amorphous SiO2 with 4.1 OH/nm², band of the O-H stretch of hydrogen-bonded OH bonded to Hf and Si (one mode per cell) at the reacting site before the step O-H* + O-HfCl3* → (O)2HfCl2* + HCl (earlier: HfCl4 binds at O-H and loses Cl as HCl), cell area 1.5 nm²
functional: PBEsol
remark: not checked against measurements; one small patch, and a learned potential made the glass; rough, from few k-points
IR band intensity per simulation cell (sum over both field directions parallel to the surface): 1500 km/mol

(2×1) reconstruction of clean Si(001), band of the antisymmetric deformation of SiH3 bonded to Si (2 modes per cell) at the reacting site after the step Si2H6(g) → Si2H5* + H* (at neighbouring atoms of two dimers in one row (bare Si and bare Ge)), cell area 2.4 nm²
functional: rev-vdW-DF2
remark: not checked against measurements; the product may have lower forms
IR intensity per cell with the field normal to the surface: 53 km/mol